* asymmetric 40.5° grain boundary (5 -14 3)/(-5 -13 6) (Σ23) in fcc Al: r2SCAN V_xs/A 0.46 Å
* WC bicrystal containing the (415̄3) twin boundary: r2SCAN (remark: not checked against measurements) V_xs/A 0.23 Å
* the (20-21)[1-210] symmetric tilt grain boundary in hcp Hf: r2SCAN (remark: this method missed its lab check) V_xs/A -0.01 Å